DFT results

PBEsol run on Si: silicon with 1 B added and 3 Si removed, in charge state −2, structure cf3349 finished: total energy change from the initial state = 0.04 eV